Simulation summary

Calculations on α-B6O (0001) with an α-Ta (111) overlayer with r2SCAN+rVV10 with HSE06 band edges (remark: this method failed a lab check: a barrier's change between two metals on one substrate) yield an n-SBH of 0.13 eV and a p-SBH of 2.67 eV.

With r2SCAN+rVV10 with HSE06 band edges, we obtain for orthorhombic molybdenum trioxide (100) with an orthorhombic scandium digermanide (010) overlayer (remark: this method failed a lab check: a barrier's change between two metals on one substrate) an n-SBH of 0.29 eV and a p-SBH of 2.91 eV.

With r2SCAN with hybrid band edges, we obtain for amorphous Ta0.8Zn0.2O2.2 on GaN (remark: a learned potential made the glass; this method failed a lab check: barrier for electrons) a conduction band discontinuity (barrier for electrons) of 1.457 eV.

Calculations on Pt3Ga on an aluminum nitride (000-1) substrate with r2SCAN with HSE06 band edges (remark: this method failed its lab check) yield an n-SBH of 3.47 eV and a p-SBH of 2.14 eV.

With r2SCAN+rVV10 with HSE06 band edges, we obtain for P42/n Nb3Si(100) on P4/nmm WO3(001) (remark: this method failed a lab check: a barrier's change between two metals on one substrate) an n-SBH of -0.88 eV and a p-SBH of 2.55 eV.

With r²SCAN, we obtain for Pt in place of W at the interface of WSi2(110) on Si(111) (1.95×10¹⁴ per cm²) (remark: another sort of site lies lower; a lone dopant may differ; an idealized interface; this method failed its lab check) an electron Schottky barrier height of 0.32 eV and a hole Schottky barrier height of 0.46 eV.

Calculations on Mg2Cu on a diamond (111) substrate with r2SCAN with HSE06 band edges (remark: this method failed its lab check) yield an n-SBH of 4.44 eV and a p-SBH of 0.86 eV.

Calculations on the Cu3Au (111)/single-layer germanium monosulfide contact with r2SCAN+rVV10 with HSE06 band edges (remark: this method failed a lab check: a barrier's change between two contacts, against spectra) yield an n-SBH of 1.013 eV and a p-SBH of 1.386 eV.

With r2SCAN with HSE06 band edges, we obtain for TiNiGa on a silicon (100) substrate (remark: this method failed its lab check) an n-SBH of 0.28 eV and a p-SBH of 0.84 eV.

Calculations on dicopper antimonide on an aluminum nitride (000-1) substrate with r2SCAN with HSE06 band edges (remark: this method failed its lab check) yield an n-SBH of 3.54 eV and a p-SBH of 2.07 eV.

Calculations on Imm2 Cu2GeTe3(010) on P63/mmc BaAgP(10-12) with r2SCAN+rVV10 with HSE06 band edges (remark: this method failed a lab check: a barrier's change between two metals on one substrate) yield an n-SBH of 0.67 eV and a p-SBH of 0.07 eV.

Calculations on RuAl on Ge(111) with r2SCAN with HSE06 band edges (remark: this method failed its lab check) yield an n-SBH of 0.69 eV and a p-SBH of -0.04 eV.

With r2SCAN with HSE06 band edges, we obtain for hafnium disilicide on a 4H-SiC (000-1) substrate (remark: this method failed its lab check) an n-SBH of 1.69 eV and a p-SBH of 1.45 eV.

Calculations on indium (101) on tetragonal zirconia-type zirconia (001) with r2SCAN+rVV10 with HSE06 band edges yield an n-SBH of 0.97 eV.

Calculations on triclinic HZO (001) [baddeleyite (001)] with a monoclinic niobium diantimonide (20-1) overlayer with r2SCAN+rVV10 with HSE06 band edges (remark: this method failed a lab check: a barrier's change between two metals on one substrate) yield an n-SBH of 1.60 eV and a p-SBH of 3.77 eV.

Calculations on trigonal BaMg2As2 (0001) with a cubic TmAu (111) overlayer with r2SCAN+rVV10 with HSE06 band edges (remark: this method failed a lab check: a barrier's change between two metals on one substrate; 4f levels left out) yield an n-SBH of 0.25 eV and a p-SBH of 1.33 eV.